- SiO₂ on the (0001) and (000-1) surfaces of 4H-SiC, Si atom (bonded to 3 C at 1.82 to 1.83 Å; 2.1 Å from the defect's centre; 6.1 Å into the 4H-SiC from the interface at the C face (000-1) of 4H-SiC) at a C vacancy (charge +2; 6.4 Å into the 4H-SiC from the interface at the Si face (0001) of 4H-SiC) in a stack: r2SCAN ΔSCF on HSE06 geometries (remark: atoms' shifts narrowly missed their lab check; one small model of the interface; the frozen core made Si's shifts 12% too large in test molecules) Si 2p binding energy shift with respect to the same atom without the defect 1.05 eV
- hydroxylated hexagonal La₂O₃(0001) surface with 10.0 OH/nm², reaction OH* + NH3 → NH2* + H2O (surface group's replacement), in-plane supercell area 1.20 nm²: r2SCAN+rVV10 (remark: not checked against measurements; a higher saddle may lie on the way; a lower path may exist; the path ends above the lowest product, and the step's own rise may be far lower; the product isn't quite the equation's; the saddle covers only a later part of the step) Ea,overall incl. desorption (largest energy increase from any state to a later one) 2.29 eV
- amorphous phase of In-Ga-Zn-O with 2:1:2 cation stoichiometry, O atom (bonded to 2 In and 1 Zn; 2.97 Å from the defect) at interstitial H (charge +1; as a hydroxyl; nearest metals Zn at 2.5 Å, In at 2.6 Å, In at 2.7 Å, Zn at 2.9 Å and In at 3.1 Å): r2SCAN (remark: not checked against measurements; a learned potential made the glass; without the cell's charged background, about 0.2 eV higher per unit of positive charge; with the core hole its sign may differ) initial-state chemical shift of the O 1s binding energy from its mean in the defect-free film -0.56 eV, initial-state O 1s core-level shift (CLS) from the same atom's binding energy in the pristine structure -0.23 eV
- alpha-Al₂O₃ in R3̄c, Cu–Zn defect pair (Cuᵢ–Zn_Al), q = +1, S = 1/2, approximately C1 symmetry: DD-PBE0 on HSE06 geometries total net spin on aluminum atoms 0.00 electrons, total net spin on copper atoms 0.74 electrons, total net spin on oxygen atoms 0.26 electrons, total net spin on zinc atoms 0.00 electrons
- low quartz (SiO₂), S–C defect pair (S_O–C_O), charge +1, spin 1/2, about C1 symmetry, nucleus: C with 1 S at 1.76 Å and 2 Si at 1.86 Å, part of the defect and with the most spin: HSE06 smallest-magnitude principal value of the ¹³C hyperfine tensor 13.9 MHz, ¹³C hyperfine tensor eigenvalue with the second-largest absolute value 14.3 MHz, ¹³C hyperfine tensor eigenvalue with the largest absolute value 218 MHz, part of the ¹³C hyperfine constant a_iso due to core-electron spin polarization -79.2 MHz
- monoclinic HfO2 in P21/c, La on Hf's site next to Zr on Hf's site, charge +1, spin 1, about C1 symmetry, nucleus: O with 1 Zr at 2.09 Å, 2 Hf at 2.11 to 2.25 Å and 1 O at 2.29 Å, 2.29 Å from the atom with the most spin: HSE06 smallest-magnitude principal value of the ¹⁷O hyperfine tensor 7.70 MHz, intermediate-magnitude principal value of the ¹⁷O hyperfine tensor 8.29 MHz, ¹⁷O principal hyperfine coupling constant (largest in magnitude) -97.1 MHz, core-polarisation term of the isotropic ¹⁷O HFCC 30.1 MHz
- an extra Rh atom in amorphous SiBCN with 8% H, charge +1, Fermi level at mid-gap, mean over cells' lowest sites: HSE06 on r2SCAN geometries (remark: not checked against measurements; the glass is a bond-switching model; the guest binds to a flaw of the glass in some cells; charge or spin leaves the guest in some cells; the glass settled further in some cells) solution energy relative to an isolated Rh atom -4.84 eV
- GaN, F–F defect pair (F_N–F_N), charge +1, spin 1/2, about C1 symmetry, nucleus: F with 2 Ga at 1.88 to 2.11 Å, part of the defect, 2.91 Å from the atom with the most spin: PBEsol on HSE06 geometries (remark: this charge is never the stable one) integrated spin magnetization in the atom's Voronoi volume 0.029 electrons